Computed values

When the gas-phase reaction BiH2(NEt2) → BiH3 + EtN=CHMe is calculated with r2SCAN-D4//PBE0-D3(BJ) (remark: not checked against measurements), the activation enthalpy at 298 K (one step) is 225.2 kJ/mol. We ran rev-vdW-DF2//r2SCAN+rVV10 on the reaction MoOF4 → MoOF3* + F* at a full inhibitor layer of aniline (bound by aniline → C6H6N* + ½ H2; 4.5 per nm²), less one molecule per cell, on clean (100)-oriented TiN surface (surface cell area 1.78 nm²) (remark: not checked against measurements) and found that its reaction energy (from the separated reactants to the adsorbed products) is -4.02 eV. When the reaction Si-N + NH3 → Si-NH2 + H-N of one molecule with one Si-N bond in Si3N4 (amorphous) (at one 1.65 Å bond picked for a low transition state and for a low product, with the attacked Si bonded to 4 N, and the leaving N to 3 Si at angles of 118° and 132° to the bond, with the molecule beside it, before it reacts) is calculated with r2SCAN+rVV10 (remark: a learned potential made the glass), the Bader charge of the attacked Si is 3.10 e, the Bader charge of the leaving N is -2.32 e, the Bader charge of the molecule's N is -1.50 e and the Bader charge of the transferred H is 0.42 e. When a Si atom (in C3H9Si; bonded to 3 C, and to O of the surface) of the adsorbed product of the step SiMe3(NMe2) → SiMe3* + NMe2* on beta-Ga2O3 (010) (clean surface) (surface concentration Γ = 0.73 nm⁻²) is calculated with HSE06 ΔSCF on r2SCAN+rVV10 geometries (remark: its lab check passed, but had no case like this; the surface is metastable, as it has a lower form; the product may have lower forms), the core-level Si 2p3/2 binding energy (from the vacuum level of the adsorbate-free surface, calibrated to one measured line) is 106.96 eV. We ran PBE0-D3(BJ) on gaseous PH2(iBu) and found that its P-H distance (centre to ligand) is 1.419 Å, its P-C distance (centre to ligand) is 1.851 Å, its intrinsic atomic orbital charge on the central P is 0.17 e and its Bader charge on the central P is 1.49 e. We ran HSE06 ΔSCF on r2SCAN+rVV10 geometries on a surface O atom (bonded to H and 2 Zr, and to Mo of the adsorbate; 0.1 Å above the adsorbate-free surface's top heavy atom) beside the adsorbed product of the step O-H* + MoO2Cl2 → O-MoO2Cl* + HCl on surface-hydroxylated m-ZrO2(001) (7.5 OH_br/nm²) (surface concentration Γ = 0.93 nm⁻²) (remark: its lab check passed, but had no case like this; the product may have lower forms) and found that its core-level O 1s binding energy (from the vacuum level of the adsorbate-free surface, calibrated to one measured line) is 537.16 eV and its core-level O 1s binding-energy shift (relative to the substrate's own line) is 2.11 eV. When an O atom (bonded to 1 In, 1 Ga and 1 Zn; 3.00 Å from the defect) at interstitial H (charge +1; as a hydroxyl; nearest metals Ga at 2.5 Å, Ga at 2.6 Å, Zn at 2.6 Å, In at 2.7 Å and Ga at 2.9 Å) in low-density non-crystalline InGaZnO4 (mass density 5.24 g/cm³) is calculated with r2SCAN meta-GGA (remark: such values missed their lab check; a learned potential made the glass), the quadrupole coupling C_Q of ¹⁷O is -4.59 MHz and the field-gradient asymmetry η is 0.75. We ran r2SCAN meta-GGA on silicon at the symmetric [1-10] tilt boundary Σ3 (112) of fcc aluminum (substituted for Al, areal solute concentration 1.28 atoms/nm²) (remark: the solute changed the boundary's structure) and found that its shortest Si-Al distance is 2.64 Å and its expansion normal to the boundary, relative to the clean one is -0.23 Å. When substitutional Ni at a top-layer Si site of the Si-terminated tetragonal WSi2(112) surface is calculated with RPBE on rescaled rev-vdW-DF2 geometries (remark: the same calculation in rev-vdW-DF2 missed its lab check on pure metals; metastable, as the impurity lies lower away from the site), the substitution energy (Ni taken from ferromagnetic solid Ni, Si returned to solid Si) is 0.50 eV and the segregation energy (from the like site 4.4 Å deep, negative if this site is favored) is -0.90 eV. We ran scalar-relativistic CCSD(T) on a free pair of neutral zinc and strontium atoms (zero of energy at infinitely separated atoms, lowest electronic state obtained) (remark: not checked against measurements) and found that its interaction energy (2.2 Å apart) is 3.331 eV, its interaction energy (2.4 Å apart) is 2.098 eV, its interaction energy (2.6 Å apart) is 1.220 eV, its interaction energy (2.8 Å apart) is 0.681 eV, its interaction energy (3 Å apart) is 0.360 eV and its interaction energy (3.25 Å apart) is 0.142 eV. When one additional K atom in an amorphous SiOₓ network with x = 1.5 (EF = (E_VBM + E_CBM)/2) is calculated with r2SCAN meta-GGA (remark: not checked against measurements; the glass is a bond-switching model), the most stable charge state is 1 e. We ran transition-state theory on optB88-vdW//r2SCAN+rVV10 on the reaction O-H* + MoCl5 → O-MoCl4* + HCl at a full inhibitor layer of butanethiol (bound by BuSH + OH* → C4H9S* + H2O; 5.6 per nm²), less one molecule per cell, on Cu2O(100) slab with 5.6 bridge-bonded OH per nm² (native Cu oxide model) (cell footprint 1.43 nm², gas pressure set to 10 Pa) (remark: not checked against measurements; with estimated vibrations) and found that its Arrhenius activation energy of the reaction from the adsorbed state (400 °C) is 1.06 eV, its log10 of the rate constant of the reaction from the adsorbed state in s⁻¹ (400 °C) is 5.3, its log10 of the reverse rate constant in s⁻¹ (400 °C) is 9.3 and its log10 of the reaction probability per collision (400 °C) is -4.2. When the 180° wall between polar domains on the (10-10) plane of wurtzite Al0.667Gd0.333N (IDB* boundary (zigzag), random-alloy model with 216 sites, one configuration only) is calculated with HSE06 on r2SCAN+rVV10 geometries (remark: not checked against measurements; the walls aren't all flat), the wall energy is 95 mJ/m² and the mean barrier for the wall to move one step, held flat is 371 mJ/m². When Fe_S defect in a free-standing 2H-MoS2 monolayer is calculated with HSE06 hybrid DFT (remark: a hybrid suits the metal reservoir poorly; a lower bound, as the guest's own compounds aren't counted; not checked against measurements), the formation energy when neutral (Mo-rich, with Fe from bcc Fe) is 1.91 eV and the formation energy when neutral (S-rich, with Fe from bcc Fe) is 3.37 eV. When TiBr4(ads) → TiBr3(ads) + Br(ads) on TiSi2(111) (C54 phase, Si termination, Si precoverage 8.8 nm⁻²) (supercell area of 1.36 nm²) is calculated with harmonic transition-state theory on r2SCAN+rVV10//rev-vdW-DF2 (remark: the same calculation in rev-vdW-DF2 missed its lab check on clean surfaces' barriers; may be too fast, as any rise to the separated fragments isn't counted), the log10 of the forward rate constant in s⁻¹ (200 °C) is 9.5, the log10 of the forward rate constant in s⁻¹ (300 °C) is 10.0, the log10 of the forward rate constant in s⁻¹ (400 °C) is 10.4 and the log10 of the reaction probability per collision from the gas (300 °C) is -1.1. When TiO2 (rutile) ((110) film at +0.5% biaxial strain, space group Ima2, the ideal rutile cell's axes a ≤ b, single domain at 0 K and fixed strain) is calculated with DFT (PBEsol) (remark: the same calculation in r2SCAN+rVV10 missed its lab check; undoped rutile TiO2 comes out much too soft), the permittivity between fields of ±1 MV/cm (normal to the film) is 195, the polarization induced by 1 MV/cm (normal to the film) is 17.19 μC/cm² and the energy density stored at 1 MV/cm (normal to the film) is 7.15 J/cm³. When a slab of hexagonal wurtzite Al0.67Sc0.33N(0001) in contact on both sides with the Ti-terminated surface of short-circuited TiB2(0001) electrodes (8 cation planes thick, ordered alloy with zigzag chains of the rarer cation, AlB2-type TiB2 strained to fit the film, abrupt single-domain model, planes counted from the interface that the polarization points away from) is calculated with r2SCAN+rVV10 (remark: not checked against measurements; the electrode is strained by up to 6.8%), the density of states at the Fermi level in cation plane 1 is 0.15 per eV per cation, the density of states at the Fermi level in cation plane 2 is 0.018 per eV per cation, the density of states at the Fermi level in cation plane 3 is 0.0021 per eV per cation, the density of states at the Fermi level in cation plane 4 is 0.00029 per eV per cation, the density of states at the Fermi level in cation plane 5 is 0.00057 per eV per cation and the density of states at the Fermi level in cation plane 6 is 0.0019 per eV per cation. We ran RPBE at r2SCAN's lattice on a Si-for-N substitution (Si_N) in wurtzite GaN [P6_3mc, hexagonal] (charge -1, C3v symmetry, local vibrational mode: the 2nd highest of 2, in a phonon gap) (remark: its lab check passed, but had no case like this) and found that its harmonic wavenumber is 508 cm-1. When the reaction CHO2* + H2O → HCOOH + OH* at a full inhibitor layer of HCOOH (bound by HCOOH + OH* → CHO2* + H2O; 4.1 per nm²) on a-SiO2 with an OH site density of 4.1 sites/nm² (cell footprint 1.45 nm², gas pressure set to 10 Pa) is calculated with transition-state theory on ωB97M-V//r2SCAN+rVV10 (remark: r2SCAN+rVV10 missed its lab check on layers' densities and losses; one patch of a glass that a learned potential made; the loss may only thin the layer; the reference surface relaxed to a lower form; the slab has a lower form), the log10 of the net rate per site in s⁻¹, ignoring competing reactions (150 °C) is 1.0, the log10 of the net rate per site in s⁻¹, ignoring competing reactions (250 °C) is 0.8, the log10 of the net rate per site in s⁻¹, ignoring competing reactions (350 °C) is 0.7 and the log10 of the net rate per site in s⁻¹, ignoring competing reactions (450 °C) is 0.6. When polar orthorhombic (Pca21) Hf0.5Zr0.5O2 with Gd on 6.25% of the cation sites and compensating vacancies on 1.56% of the O sites ((001) film at -3% biaxial strain, one quasi-random Hf15Zr15Gd2O63 cell, uniform polarization reversal with the polar and spacer layers swapping roles) is calculated with r2SCAN+rVV10 (remark: 4f levels left out), the volume per cation site (at the transition state) is 32.56 Å³ and the calculated band gap (at the transition state) is 3.99 eV. When an O atom (bonded to 1 In and 2 Ga; 3.86 Å from the defect) at interstitial H (charge +1; as a hydroxyl; nearest metals In at 2.6 Å, In at 2.7 Å, Zn at 2.9 Å, In at 3.2 Å and In at 3.3 Å) in non-crystalline In–Ga–Zn oxide with [In]:[Ga]:[Zn] = 4:2:3 is calculated with r2SCAN meta-GGA (remark: such values missed their lab check; a learned potential made the glass), the quadrupole coupling C_Q of ¹⁷O is 3.58 MHz and the field-gradient asymmetry η is 0.54. We ran r2SCAN with spin–orbit coupling + Boltzmann transport with a constant mean free path on RbIn4 [I4/mmm] (r2SCAN structure) (remark: the same calculation in r2SCAN missed its lab check; a component's sign depends on the scattering that is assumed; so anisotropic that a polycrystal's value can lie far from the mean) and found that its ordinary weak-field Hall coefficient at 295 K (negative if electron-like) (field along a) is 2.69 ×10⁻¹⁰ m³/C, its ordinary weak-field Hall coefficient at 295 K (negative if electron-like) (field along c) is 3.11 ×10⁻¹⁰ m³/C and its ordinary weak-field Hall coefficient at 295 K (negative if electron-like) (averaged over directions) is 2.83 ×10⁻¹⁰ m³/C. We ran PBEsol ΔSCF on r2SCAN+rVV10 geometries on a Si atom (bonded to 4 I) of intact adsorbed SiI4 on unpassivated silicon (100) in the p(2×2) tilted-dimer structure (surface concentration Γ = 0.85 nm⁻²) (remark: not checked against measurements; at best metastable, as a reacted form is lower; less sure, as electrons probably drifted into a level that the hole pulls down) and found that its core-level Si 2p3/2 binding-energy shift (relative to Si bonded to 4 I in gaseous SiI4) is -1.97 eV. We ran PBE0-D3(BJ)//ωB97X-D3(BJ) on the gas-phase dissociation n-C3F7I → CF3CF2CFI + F (parent molecule: heptafluoro-1-iodopropane) (remark: not checked against measurements) and found that its bond dissociation energy at 0 K is 4.64 eV.